Formula & Symmetry & System & measured & Theory & Remark & Result \\
\hline
YAlN2 & P4/mmm & - & - & DFT-PBE & - & mean atomic volume 12.2 Å3/atom \\
Ta3AlC2 & P63/mmc & neutral Ta vacancy (3-fold site), 48-atom simulation cell, with respect to the elemental phases & - & DFT-PBEsol & - & formation energy E_f 3.82 eV \\
PtCoO2 & R-3m & (11-20) surface, 4.2 Å film & - & DFT-PBEsol & - & density of states within about 0.2 eV of the Fermi energy 0.905 states/eV per atom \\
ordered PbS0.2Se0.8 & I4/mmm & (110) surface, d_slab = 9.1 Å & - & DFT-PBEsol & doubtful & E_surf 0.24 J/m2 \\
AgAl & R-3m & (11-20) surface, d_slab = 8.9 Å & - & MACE-MPA-0 (machine-learned potential) & - & E_surf 0.86 J/m2 \\
cadmium(II) sulfide & P63/mmc & (11-20) surface, d_slab = 15.3 Å & - & PET-OMAD-S (machine-learned potential) & - & E_surf 0.45 J/m2 \\
galena (PbS) & Fm-3m & neutral Pb vacancy, 32-atom cell & undoped PbS (Fm-3m): band gap = 0.41 eV (direct) & DFT-PBE & - & calculated widest gap in the density of states around EF 0.401 eV; calculated energy of the lowest unoccupied state relative to the highest occupied state 0.000 eV \\
rock-salt YSb & Fm-3m & (001) surface, 18.6 Å film & - & revPBE & - & density of states within about 0.2 eV of the Fermi energy 0.116 states/eV per atom \\